GGA-PBEsol gives Sn4Se4S (#8) a volume of 26.1 Å^3/atom.
r²SCAN predicts that Na substituting for Ta in Ta (Im-3m) (1 in 32) has an energy of substitution of 3.59 eV.